Crystal	Space group	Method	Result
barium platinum sulfide Ba3PtS2	Immm, orthorhombic	r2SCAN with spin–orbit coupling	spin-orbit-induced spin splitting in the valence band 0.00 meV; valence-band spin-splitting coefficient α 0.00 eV Å; CB spin splitting 0.00 meV; k-linear conduction-band spin-splitting coefficient 0.00 eV Å
ordered K0.2Na0.8H	C2/m, monoclinic	r2SCAN with spin–orbit coupling	spin-orbit-induced spin splitting in the valence band 0.00 meV; valence-band spin-splitting coefficient α 0.00 eV Å; CB spin splitting 0.00 meV; k-linear conduction-band spin-splitting coefficient 0.00 eV Å
thallium silver bismuth fluoride Tl2AgBiF6	C2/m, monoclinic	r2SCAN with spin–orbit coupling	spin-orbit-induced spin splitting in the valence band 0.00 meV; valence-band spin-splitting coefficient α 0.00 eV Å; CB spin splitting 0.00 meV; k-linear conduction-band spin-splitting coefficient 0.00 eV Å
moissanite-6H (silicon carbide)	-	r2SCAN with spin–orbit coupling	spin-orbit-induced spin splitting in the valence band 0.00 meV; CB spin splitting 0.00 meV
Sr4SbSe2Cl	I4/mmm, tetragonal	r2SCAN with spin–orbit coupling	spin-orbit-induced spin splitting in the valence band 0.00 meV; valence-band spin-splitting coefficient α 0.00 eV Å; CB spin splitting 0.00 meV; k-linear conduction-band spin-splitting coefficient 0.00 eV Å
sodium indium oxide Na5InO4	Pmmn, orthorhombic	r2SCAN with spin–orbit coupling	spin-orbit-induced spin splitting in the valence band 0.00 meV; valence-band spin-splitting coefficient α 0.00 eV Å; CB spin splitting 0.00 meV; k-linear conduction-band spin-splitting coefficient 0.00 eV Å
C16H26B2N2O8	P1, triclinic	r2SCAN with spin–orbit coupling	spin-orbit-induced spin splitting in the valence band 0.00 meV; CB spin splitting 0.00 meV
Sr2GeTe4	P21/m, monoclinic	r2SCAN with spin–orbit coupling	spin-orbit-induced spin splitting in the valence band 0.00 meV; valence-band spin-splitting coefficient α 0.00 eV Å; CB spin splitting 0.00 meV; k-linear conduction-band spin-splitting coefficient 0.00 eV Å
layered perovskite NaLaTiO4	-	r2SCAN with spin–orbit coupling	spin-orbit-induced spin splitting in the valence band 0.00 meV; valence-band spin-splitting coefficient α 0.00 eV Å; CB spin splitting 0.00 meV; k-linear conduction-band spin-splitting coefficient 0.00 eV Å
sodium barium arsenide Na3BaAs2	Immm, orthorhombic	r2SCAN with spin–orbit coupling	spin-orbit-induced spin splitting in the valence band 0.00 meV; valence-band spin-splitting coefficient α 0.00 eV Å; CB spin splitting 0.00 meV; k-linear conduction-band spin-splitting coefficient 0.00 eV Å
ThSe2Cl2	C2/m, monoclinic	r2SCAN with spin–orbit coupling	spin-orbit-induced spin splitting in the valence band 0.00 meV; valence-band spin-splitting coefficient α 0.00 eV Å; CB spin splitting 0.00 meV; k-linear conduction-band spin-splitting coefficient 0.00 eV Å
TlTiSbO6	P312, trigonal	r2SCAN with spin–orbit coupling	spin-orbit-induced spin splitting in the valence band 0.00 meV; CB spin splitting 0.00 meV